ionizing electron–TiCl4(CO) collision in the gas phase that yields the TiCl4 cation, a neutral CO fragment and 2 free electrons by CCSD(T)//ωB97X-D3(BJ) (remark: not checked against measurements; some of this molecule's thresholds have a large triples correction) -> 0 K thermochemical threshold energy 11.37 eV
missing O atom near the interface of noncrystalline SiO2 with the β-Ga2O3(-201) surface, 5.1 Å into the amorphous SiO2 from interface 1, total charge 0, reaction: Si-Si + H2O → Si-OH + H-Si by r²SCAN (remark: one path at one site in one model; an end point may not be fully relaxed; the path dips below its end; only H's modes are counted, with one too many at the saddle; not checked against measurements) -> zero-point vibrational energy (ZPVE) correction to the forward barrier height, with H -0.109 eV, ZPE correction to the forward barrier (D) -0.077 eV, zero-point energy correction to the reverse barrier for hydrogen -0.046 eV, zero-point shift of the backward barrier, ²H -0.032 eV, ΔZPE of reaction for H -0.063 eV, ΔZPE of reaction for D -0.045 eV